Calculated properties

crystal; symmetry; theory; result
Y6C3S2; C2/m, #12; r²SCAN; "magnetisation 0.042 T; spin polarisation at Fermi level -32 %"
BaAgSb; I41md, #109; r2SCAN + SOC; r2SCAN gap with the coupling 0.39 eV